Si(NH2)3-N(SiH3)2 + HF reaction in water (Si–N bond breaking, silicon nitride cluster model), 3 additional explicit water molecules, 1 M etchant, associative mechanism | r²SCAN-D4/SMD//B3LYP-D4 (remark: this method missed its lab check; the change with temperature is unreliable; probably overstates the barrier, as another protonated group would leave first; ωB97M-V's Si-N barriers are far below those from measured etch rates) | log10 of the per-bond transition state theory rate in s⁻¹ at 80 °C in 1 M etchant: 2.8
aqueous cleavage of the Si-O bond of Si(OH)-O at a bridgehead of the cage Si(OSiH2O)3SiH (a cluster model of SiO2) by HF2⁻, 3 additional explicit water molecules, 1 M etchant, associative mechanism | ωB97M-V/C-PCM//B3LYP-D4 (remark: this method missed its lab check; the change with temperature is unreliable) | log10 of the per-bond transition state theory rate in s⁻¹ at 80 °C in 1 M etchant: 4.8
aqueous cleavage of the B-O bond of B(OH)2-OPO(OH)2 (a cluster model of borophosphosilicate glass) by OH⁻, 3 additional explicit water molecules, 1 M etchant, associative mechanism | DLPNO-CCSD(T)/CBS//B3LYP-D4 plus ωB97M-V/SMD solvation (remark: this method missed its lab check; the change with temperature is unreliable) | log10 of the per-bond transition state theory rate in s⁻¹ at 80 °C in 1 M etchant: 8.8
aqueous cleavage of the Si-H bond of Si(NH2)3-H (a cluster model of hydrogen-rich nitride or polysilazane) by OH⁻, 3 additional explicit water molecules, 1 M etchant, associative mechanism | r²SCAN-D4/SMD//B3LYP-D4 (remark: this method missed its lab check; the change with temperature is unreliable) | log10 of the per-bond transition state theory rate in s⁻¹ at 80 °C in 1 M etchant: 3.0